Calculated properties

According to r²SCAN, tetragonal TlInSe2 (I4/mcm, No. 140) has a computed electronic band gap of 1.0 eV. Measurements on it find a band gap of 1.1 eV.